Calculated properties

According to hybrid DFT (HSE06), Ca2BeSi2O7(101) in P-421m (outermost layer O, subsurface Ca, 2 O, Si and BeO, from the bulk band edges) has an ionisation energy of 7.65 eV.
According to hybrid DFT (HSE06), phenakite-type Li2MoO4(10-11) (outermost layer O, subsurface Li, Mo, O, Li (out of LiO) and 2 O, from the bulk band edges) has an ionisation energy of 9.16 eV.
At the DFT (r2SCAN) level, Li3NbO4(10-1) in P2/c (outermost layer Li3NbO4, subsurface Li3NbO4, from the bulk band edges) shows an ionisation energy of 6.90 eV.
At the hybrid DFT (HSE06) level, the (11-2) surface of LaGaTiO5 in C2/c (ending in O over O and O, from the bulk band edges) shows an ionisation energy of 7.25 eV.
At the DFT (r2SCAN) level, the (210) surface of MgIn2O4 in P4122 (ending in half a plane of Mg2O4 over MgIn3O4, from the bulk band edges) shows an ionisation energy of 6.67 eV.
According to hybrid DFT (HSE06), Rb3Au3Sb2(0001) in R-3m (outermost layer a half layer of Rb, subsurface Sb, from the bulk band edges) has an ionisation energy of 3.10 eV.
At the hybrid DFT (HSE06) level, BaMoF6(1-10) in P-1 (outermost layer F, subsurface F and F, from the bulk band edges) shows an ionisation energy of 7.10 eV.
According to r2SCAN+rVV10, the (001) surface of Sr3AlSb3 in Cmce (ending in Sr over 2 Sr, from the bulk band edges) has an ionisation energy of 3.64 eV.
According to DFT (r2SCAN), BaAu2GeS4(011) in C2221 (outermost layer AuS, subsurface 3 S, from the bulk band edges) has an ionisation energy of 5.53 eV.
According to hybrid DFT (HSE06), the (105) surface of Ag3InGa2Se6 in I-4 (ending in Ag over Se, from the bulk band edges) has an ionisation energy of 5.95 eV.
According to hybrid DFT (HSE06), the (10-1) facet of Ca2MnAl2Si3O12(OH) in P21/m (outermost layer a half layer of Al, subsurface O, from the bulk band edges) has an ionisation energy of 7.08 eV.
At the DFT (r2SCAN) level, In2Nb3F9(001) in C2/m (outermost layer 2 In, subsurface 5 F, from the bulk band edges) shows an ionisation energy of 4.21 eV.